formula, case, experimental value, theory, E_vac − EF [eV]
hexagonal tungsten carbide, (112̄0) slab, WC (P-6m2): work function = 4.3 eV (approximate value), DFT (PBEsol), 4.71